First-principles data

Q: What does PBEsol give for trigonal TiAgAl₃ (P3m1, No. 156) (at 10 GPa)?
A: The atomic volume is 16.3 Å³ per atom.

Q: What does optB88-vdW give for tetragonal Rb₂CaMgSb₂ (P4̄m2, No. 115)?
A: The average electron effective mass is 0.15 m0.

Q: What does PET-OMat-S (machine-learned potential) give for orthorhombic BeSnPAs (I2₁2₁2₁, No. 24)?
A: The modulus of rigidity (Hill average) is 43.78 GPa, the modulus of elasticity (Hill average) is 107.4 GPa, the Hill-averaged Poisson ratio is 0.227, the aggregate compressional wave velocity V_P is 5.228 km s⁻¹, the transverse sound velocity v_t of the polycrystalline aggregate is 3.108 km s⁻¹ and the Debye temperature from elastic constants is 369.1 K.

Task: estimate the PBEsol result for tetragonal MgIrLi₂ (I4/mmm, No. 139).
Answer: calculated energy gap 0.00 eV

Task: estimate the N12 result for orthorhombic Au₃InSb₂ (Cmcm, No. 63) (+2% uniaxial strain along [100]).
Answer: reflectivity R(λ = 589 nm) 77.94 %, optical constant n at 589 nm 1.757, extinction coefficient k at 589 nm 4.925, optical constant n at 193 nm 0.899 and extinction coefficient k at 193 nm 1.828

Q: What does MACE-MPA-0 (machine-learned potential) give for Mn6SSe4Te (P3m1)?
A: The lowest q = 0 optical phonon frequency ν_opt (minus sign if imaginary) is 25.44 cm⁻¹.

Q: What does HSE06 give for Ba3Ga2O6 (I4/mmm) (at 20 GPa)?
A: The calculated E_g (direct) is 3.379 eV.

Task: estimate the r2SCAN result for orthorhombic IrCuZn₆ (Pmm2, No. 25).
Answer: ρ 10.00 g cm⁻³, ⟨d_NN⟩ 2.603 Å, unit-cell parameter a 4.265 Å, lattice constant b 5.301 Å, lattice parameter c 4.758 Å and average distance from the Cu site to its 12 nearest neighbors 2.658 Å